First-principles data

1. a single W adatom at a B step (with a triangular microfacet) of Cu(111): transition-state theory on r2SCAN+rVV10 (remark: this method missed its lab check on barriers; the adatom is metastable, as it's lower once it enters or rearranges the surface; functionals disagree on its spin) hop frequency per pathway for crossing the descending step at 25 °C 0.90 s⁻¹, hop frequency per pathway for crossing the descending step at 100 °C 260 s⁻¹, hop frequency per pathway for crossing the descending step at 250 °C 160000 s⁻¹, hop frequency per pathway for crossing the descending step at 400 °C 5.8e+06 s⁻¹
2. a single Mg adatom at a close-packed step of Ta(110): transition-state theory on RPBE with PBEsol's prefactor (remark: the same calculation in r2SCAN+rVV10 missed its lab check on barriers) hop frequency per pathway for crossing the descending step at 25 °C 30000 s⁻¹, hop frequency per pathway for crossing the descending step at 100 °C 1.2e+06 s⁻¹, hop frequency per pathway for crossing the descending step at 250 °C 7.9e+07 s⁻¹, hop frequency per pathway for crossing the descending step at 400 °C 8.1e+08 s⁻¹
3. isolated Sn adatom at the B-type step (triangular microfacet) on Ti(0001): transition-state theory on PBEsol (remark: the same calculation in r2SCAN+rVV10 missed its lab check on barriers; the adatom is metastable, as it's lower once it enters or rearranges the surface; a lower route may have been missed) hop frequency per pathway for crossing the descending step at 25 °C 6.8e-07 s⁻¹, hop frequency per pathway for crossing the descending step at 100 °C 0.0030 s⁻¹, hop frequency per pathway for crossing the descending step at 250 °C 44 s⁻¹, hop frequency per pathway for crossing the descending step at 400 °C 8900 s⁻¹
4. single Zr adatom at a close-packed step of Pt(100): transition-state theory on RPBE with r2SCAN+rVV10's prefactor (remark: the same calculation in r2SCAN+rVV10 missed its lab check on barriers; the adatom is metastable, as it's lower once it enters or rearranges the surface) hop frequency per pathway for crossing the descending step at 25 °C 1.6e-15 s⁻¹, hop frequency per pathway for crossing the descending step at 100 °C 4.9e-10 s⁻¹, hop frequency per pathway for crossing the descending step at 250 °C 0.00083 s⁻¹, hop frequency per pathway for crossing the descending step at 400 °C 2.4 s⁻¹
5. single In adatom at a type-A step edge (square microfacet) of Ag(111): transition-state theory on RPBE with r2SCAN+rVV10's prefactor (remark: the same calculation in r2SCAN+rVV10 missed its lab check on barriers) hop frequency per pathway for crossing the descending step at 25 °C 3.7e+08 s⁻¹, hop frequency per pathway for crossing the descending step at 100 °C 1.8e+09 s⁻¹, hop frequency per pathway for crossing the descending step at 250 °C 1.1e+10 s⁻¹, hop frequency per pathway for crossing the descending step at 400 °C 2.9e+10 s⁻¹
6. single Pd adatom at a close-packed step of Al(100): transition-state theory on r2SCAN+rVV10 (remark: this method missed its lab check on barriers) hop frequency per pathway for crossing the descending step at 25 °C 1.8e-11 s⁻¹, hop frequency per pathway for crossing the descending step at 100 °C 8.6e-07 s⁻¹, hop frequency per pathway for crossing the descending step at 250 °C 0.18 s⁻¹, hop frequency per pathway for crossing the descending step at 400 °C 160 s⁻¹
7. isolated Ir adatom at the B-type step (triangular microfacet) on Hf(0001): transition-state theory on RPBE with PBEsol's prefactor (remark: the same calculation in r2SCAN+rVV10 missed its lab check on barriers; the adatom is metastable, as it's lower once it enters or rearranges the surface; the program warned about an electronic state) hop frequency per pathway for crossing the descending step at 25 °C 9.3e-20 s⁻¹, hop frequency per pathway for crossing the descending step at 100 °C 1.9e-13 s⁻¹, hop frequency per pathway for crossing the descending step at 250 °C 3e-06 s⁻¹, hop frequency per pathway for crossing the descending step at 400 °C 0.029 s⁻¹
8. a single Ni adatom at a close-packed step of Au(100): transition-state theory on r2SCAN+rVV10 (remark: this method missed its lab check on barriers) hop frequency per pathway for crossing the descending step at 25 °C 8.6e-07 s⁻¹, hop frequency per pathway for crossing the descending step at 100 °C 0.0050 s⁻¹, hop frequency per pathway for crossing the descending step at 250 °C 98 s⁻¹, hop frequency per pathway for crossing the descending step at 400 °C 23000 s⁻¹